Calculated properties

| Formula | Space group | Theory | Result |
|---|---|---|---|
| Hf6N8Sc | No. 225 | r2SCAN | mass per unit volume 11.32 g/cm3; decomposition energy ΔEd (compound minus competing phases) 28 meV atom⁻¹; cohesive energy per atom 7.34 eV per atom; total DOS at the Fermi energy 0.12 per eV per atom |
| Li4Mn3O7 | No. 2 | r²SCAN+U | mass per unit volume 4.08 g/cm3; decomposition energy ΔEd (compound minus competing phases) 28 meV atom⁻¹ |